Computed values

| formula | system | functional | remark | core-level O 1s binding energy (from the vacuum level of the adsorbate-free surface, calibrated to one measured line) [eV] | core-level O 1s binding-energy shift (relative to the substrate's own line) [eV] |
|---|---|---|---|---|---|
| α-cristobalite SiO2(101) with 4.9 single silanols per nm² | surface O atom (bonded to H and Si, and to Mg of the adsorbate; 0.2 Å above the adsorbate-free surface's top heavy atom) beside intact adsorbed MgCp2, coverage 0.61 per nm² | PBEsol ΔSCF on r²SCAN+rVV10 geometries | its lab check passed, but had no case like this; partly dissociated, with a bond stretched by over 18% | 538.78 | 0.84 |